Calculated properties

| compound | space group | method | theoretical Eg [eV] |
|---|---|---|---|
| AgCuCdSiSe4 | I-4 | r²SCAN | 0.7 |
| NaNbOBr4 | C2, monoclinic | HSE | 2.6 |
| SrAgBiSe3 | P21/m, monoclinic | HSE | 1.6 |
| C16H12Cl2OS | P21, monoclinic | HSE | 2.1 |